a shorted capacitor of tetragonal (P4mm) BaTiO3 (001) between Cr(001) electrodes, 16 cation planes thick, ending in TiO2 below and BaO above, bcc Cr strained to fit the film, single domain, polarized away from the top interface / LDA on r2SCAN+rVV10 geometries (remark: not checked against measurements; an interface reacted; carriers spilled into the film in r2SCAN+rVV10, so barriers and fields reflect a pinned band edge, not the interface) / Ez in the film (+z along the out-of-plane polarization) 1.5 MV/cm
amorphous multicomponent oxide with In, Ga and Zn cations in a mole ratio of 5:1:3, Ga atom (neighbours O at 1.90, 1.92, 1.96 and 1.99 Å; H at 1.74 Å; nearest metal In at 3.07 Å; 1.74 Å from the defect) at an O vacancy holding one H (charge +1; as H on metal; the missing O was bonded to 3 In and 1 Ga; nearest metals Ga at 1.8 Å, In at 2.2 Å, In at 2.3 Å, In at 2.3 Å and In at 3.4 Å) / r2SCAN (remark: not checked against measurements; a learned potential made the glass; without the cell's charged background, about 0.2 eV higher per unit of positive charge; with the core hole its sign may differ) / initial-state Ga 1s core-level binding energy shift relative to the Ga average in the defect-free film 0.42 eV / Ga 1s binding energy shift in the initial-state approximation, relative to the same atom without the defect 0.36 eV